First-principles data

According to GGA-PBEsol, the point defect Ti_{V} in a sheet of V₂CdBr₆ (1 in 10) has an ionisation energy of 4.01 eV.
At the GGA-PBEsol level, the point defect Gd_{Sr} in cubic perovskite strontium metasilicate (1 in 8) (remark: doubtful) shows a total spin magnetic moment of the cell of 6.52 μ_B and a maximum local spin moment of 6.634 μ_B.
At the MACE-MPA-0 (machine-learned potential) level, Rb₃AuBr₂ (Immm) shows a Voigt–Reuss–Hill shear modulus of 6.76 GPa, an E_Hill of 17.22 GPa, a Hill-averaged Poisson ratio of 0.274, a polycrystalline longitudinal sound velocity of 2.326 km/s, a shear sound speed (polycrystalline) of 1.299 km/s and a Debye temperature Θ_D from the average sound velocity of 123.5 K.
According to HSE, a neutral Sr vacancy in NaSrBO3 (P21/c) (48-atom cell, from the pure elements) (remark: doubtful: it includes the strain energy of another functional's geometry) has an energy of formation of 9.64 eV.
At the M06-2X level, the point defect Xeᵢ× in LaBi₂O₄I (P4/mmm) (32-atom cell) shows a calculated max. energy gap near E_F of 3.311 eV and a calculated energy gap between occupied and unoccupied states of 3.311 eV.
According to HISS, a slab cut parallel to the (100) plane of TiCoPtGa (about 10 Å thick, with Pb for the outermost Ga) has a calculated E_g of 0.00 eV.
According to r²SCAN, a neutral Zn vacancy in Mg3Y3IrZn2 (P31m) (27-atom cell) has an average outward movement of the atoms coordinating the defect site of 0.009 Å and a displacement d_max of the most displaced host atom of 0.094 Å.
According to r²SCAN, Ni₂Cu₂AlIn₂ (Amm2) (remark: doubtful: the cell and its end members may not have kept one structure) has an enthalpy of mixing ΔH_mix from the I4mm end members Ni₂Cu₂Al₃ and Ni₂Cu₂In₃ of 44.64 meV/atom.
At the HSE level, Y6NiBr10 (P-1) shows a lattice parameter a of 7.303 Å, a cell length b of 9.095 Å and a cell parameter along the c axis of 9.136 Å.
At the HSE12 level, Pb₄S₂SeTe (R3̄m) shows a calculated E_g of 1.04 eV.
According to DFT-LDA, AsSCl (P3m1) has a volume per atom of 21.1 Å3/atom.
At the HSE level, Au substituting for Zn (next to 4 Ag and 8 Zn) in Ag4Zn5 (I4/mmm) (1 in 15) (remark: doubtful) shows a DOS within ~0.4 eV of E_F of 0.224 states/eV per atom.
According to BEEF-vdW, a neutral Al interstitial in Sr2Pt2GaAl (C2/c) (24-atom cell, from the pure elements) (remark: doubtful: it includes the strain energy of another functional's geometry) has an energy of formation of 2.11 eV.
At the HSE level, the point defect Pt_{Pd} in RhPd₃As₈ (R3̄) (1 in 6) shows a substitutional energy of -0.70 eV.
At the HSE12s level, a neutral La interstitial in LaNi3Cu2 (P6/mmm) (36-atom cell) shows a DOS within ~0.4 eV of E_F of 0.318 states/eV per atom.
At the HLE17 level, Mg2Cd4SSe5 (P1) shows a calculated E_g of 2.29 eV.
At the GGA-PBEsol level, the point defect v_{N}× in silver nitrate (R3̄c) (30-atom cell, from the pure elements) shows an energy of formation of 2.51 eV.
At the HISS level, a (110)-oriented surface of Sc₂CrF₈ (C2/m) (15.3 Å film) shows a net magnetic moment μ of 0.36 μ_B/atom.
According to HISS, the (110) surface of LaPt2SnP (P4/nmm) (4.5 Å film) (remark: doubtful) has a DOS within ~0.2 eV of E_F of 0.474 states/eV per atom.
According to HSE, InGa₃Se₄Te₂ (Cm) has a lattice parameter a of 13.26 Å, a cell length b of 4.062 Å, a cell parameter along the c axis of 11.95 Å and an angle between the a and c axes of the conventional cell of 114.5 deg.
According to GGA-PBEsol, the point defect Si_{As} in Ga₇AlP₆As₂ (Cmm2) (1 in 4) (remark: doubtful) has a total spin magnetic moment of the cell of 0.257 μ_B and a maximum local spin moment of 0.054 μ_B.
At the optB88-vdW level, the point defect Sbᵢ× in Ga₃As₂Sb (R3) (24-atom cell, from the pure elements) (remark: doubtful: it includes the strain energy of another functional's geometry) shows an energy of formation of 3.54 eV.
At the HSE level, V6CrRu5 (Immm) shows a volume per atom of 12.9 Å3/atom.
At the MVS level, a (100)-oriented surface of Rh₈Pd (I4/mmm) (8.0 Å film) shows an electron work function of 4.28 eV.